Calculated properties

1. RuAuZn2 [P4/mmm]: r2SCAN absolute value of eQV_zz/h at the gold nucleus 298 MHz, highest Au NQR frequency 149 MHz